When an O atom (neighbours Zn at 1.89 Å (which has 4 O), Zn at 1.96 Å (4 O), Zn at 2.07 Å (5 O), In at 2.24 Å (6 O); 3.65 Å from the defect) at an O vacancy holding one H (charge -1; as H on metal; the missing O was bonded to 2 In and 2 Zn; nearest metals Zn at 1.8 Å, In at 2.3 Å, In at 2.4 Å, Zn at 2.7 Å and Zn at 3.6 Å) in In-Zn-O in the amorphous phase (In:Zn at. ratio 1:5) is calculated with r2SCAN (remark: such values missed their lab check; a learned potential made the glass; it may ionize in a larger cell; metals trap two of the electrons, and in HSE06 such forms are almost never as stable as charge +1), the nuclear quadrupole coupling constant C_Q of ¹⁷O is -2.84 MHz and the EFG asymmetry parameter η is 0.52.

We ran PBEsol on the band of the Ga-O stretch of OH bonded to two Ga (the higher in wavenumber of 2 such; one mode per cell) at the reacting site after the step O-GaMe2* + H2O → O-GaMe(OH)* + CH4 (earlier: GaMe3 binds at O-H and loses Me as CH4) on amorphous InGaZnO4 with 6.9 OH per nm² (1.2 nm² cell) (remark: one small patch, and a learned potential made the glass; the product may have lower forms) and found that its average length of the stretching bonds is 1.918 Å.